DFT results

Crystal; Symmetry; Case; Theory; Frequency ω at which the normalized cumulative κ_L of 100 nm grains reaches 50% [cm^-1]; Frequency ω at which the normalized cumulative κ_L of 100 nm grains reaches 90% [cm^-1]
olivine Mn₂GeO₄; -; for T = 600 K; r²SCAN+U; 69; 201
Nd₂HfS₅; Pnma; for T = 300 K; DFT (r2SCAN); 54; 133